First-principles data

1. clean W(100), one impact of a neutral 8 eV He atom, incident along the normal, on a line that passes 0.35 Å from W 1.5 Å below the top and 1.87 Å from W 3.1 Å below the top, slab at 0 K, at the moment of the greatest force on the projectile: DFT-r2SCAN (remark: not checked against measurements; one trajectory, not a mean) system potential energy measured from that of the unperturbed target and the free projectile 7.15 eV
2. Cl/Si(100) at a coverage of 10.2 atoms/nm² (starting from the clean p(2×2) buckled-dimer surface), one impact of a neutral 25 eV Ar atom, incident along the normal, on a line that passes 1.95 Å from Cl 1.1 Å below the top and 1.75 Å from Si 4.3 Å below the top, slab at 0 K, at the moment of the greatest force on the projectile: PBEsol on r2SCAN geometries (remark: not checked against measurements; one trajectory, not a mean) system potential energy measured from that of the unperturbed target and the free projectile 12.47 eV
3. clean Pt(111), one impact of a neutral 6.8 eV Xe atom, incidence angle 30° from the surface normal, impact parameters 2.00 and 1.15 Å to two top-layer Pt atoms, slab at 0 K, at peak force on the projectile: r2SCAN+rVV10 on r2SCAN geometries (remark: not checked against measurements; one trajectory, not a mean) system potential energy measured from that of the unperturbed target and the free projectile 3.28 eV